- tetragonal Tl2NiBr5 (I4mm, No. 107): PBE0 total magnetic moment per atom 0.12 μ_B/atom
- triclinic ZnCd3As4P4 (P1, No. 1): r2SCAN meta-GGA electron band mass 0.26 m₀
- HfTa3Ga4Sb4 (I4mm): GGA-PBEsol density of states within about 0.4 eV of the Fermi energy 0.515 states/eV per atom
- orthorhombic Hf2WPd (Cmmm, No. 65): HISS calculated electronic band gap 0.00 eV
- orthorhombic ordered Mg0.5Zn0.5S (Pmmn, No. 59): HSE06 hybrid DFT calculated electronic band gap 2.08 eV
- trigonal CsK2I3 (P-3m1, No. 164): PET-MAD-S 1.6+D3(BJ) (machine-learned potential) bulk modulus B0 12 GPa
- monoclinic SrCaCd4Se6 (C2, No. 5): GGA-PBEsol GH 27.58 GPa, E_Hill 71.68 GPa, Γ-point frequency of the computational cell's topmost phonon branch 205.9 cm⁻¹, Hill-averaged Poisson ratio 0.300, longitudinal sound velocity vl (polycrystalline) 3.992 km/s, transverse elastic wave velocity in the polycrystal 2.135 km/s
- GaSBr (Pmn21): MACE-MPA-0+D3(BJ) (machine-learned potential) (remark: without LO-TO splitting) highest Γ-point phonon frequency 347 cm⁻¹
- tetragonal Zr2IrPtCu2Al2 (P-4m2, No. 115): HSE06 hybrid DFT density of states within about 0.2 eV of the Fermi energy 0.461 states/eV per atom
- trigonal SrZnO2 (P3_121, No. 152): r2SCAN meta-GGA hole effective mass mh* harmonically averaged over directions 2.451 m₀, Γ-point frequency of the computational cell's topmost phonon branch 641.9 cm⁻¹
- tetragonal ZrAuAl2 (P4/mmm, No. 123): PET-OMAD-S (machine-learned potential) ΔEf -0.59 eV atom⁻¹
- TiNi2As2 (P-3m1): HSE06 hybrid DFT volume 14.7 Å^3/atom
- MnCo2Al (Fm-3m), +0.8% biaxial strain in the (001) plane: HSE06 hybrid DFT calculated electronic band gap 0.00 eV
- rhombohedral BaCuSi2 (R-3m, No. 166): r2SCAN meta-GGA (remark: doubtful) avg. Fermi velocity vF 6.202 10⁵ m/s
- In2Al2As3Sb (Cm): SevenNet-l3i5 (machine-learned potential) volume 28.2 Å^3/atom
- trigonal ordered CdSe0.5S0.5 (P3m1, No. 156), 2 + 2 superlattice: GGA-PBEsol volume 26.4 Å^3/atom
- monoclinic CsRbAu2I2F4 (Cm, No. 8): HSEsol calculated smallest valence-to-conduction band gap at the same k-point 1.714 eV
- orthorhombic MgB2C2 (Pnnm, No. 58), +5.4% shear strain between [010] and [001]: GGA-PBEsol strain energy Es 5.296 meV/atom, shearing stress (τ) 3.421 GPa
- tetragonal CaCuO2 (P4/mmm, No. 123), +0.8% biaxial strain in the (110) plane: GGA-PBEsol resistivity ρ at 300 K 6.7 μΩ cm
- tetragonal Ba2AgAu4Sb3 (P-4m2, No. 115): mBEEF (remark: doubtful: it includes the strain energy of another functional's geometry) ΔEf -0.75 eV atom⁻¹
- trigonal ordered Ge0.375Si0.625C (P3m1, No. 156): PET-MAD-S 1.6 (machine-learned potential) GH 168.1 GPa, E_Hill 393.6 GPa, elastic modulus C11 441.9 GPa, elastic modulus C12 107.2 GPa, elastic modulus C13 49.09 GPa, elastic modulus C33 496.3 GPa
- tetragonal VNi6Sn (P4/mmm, No. 123): r2SCAN meta-GGA density of states within about 0.2 eV of the Fermi energy 0.646 states/eV per atom
- tetragonal ordered In0.5Al0.5N (I-42d, No. 122): r2SCAN meta-GGA unit cell dimension a 4.709 Å, unit-cell parameter c 9.183 Å, calculated density 5.540 g cm⁻³, average nearest-neighbor distance 1.964 Å, min. In–1NN distance 2.165 Å, longest In–X distance (X = first-shell neighbor) 2.165 Å
- Ag3PS4 (P-43m), +0.5% biaxial strain in the (111) plane: GGA-PBEsol lowest zone-centre optic mode frequency (negative when imaginary) 14.02 cm⁻¹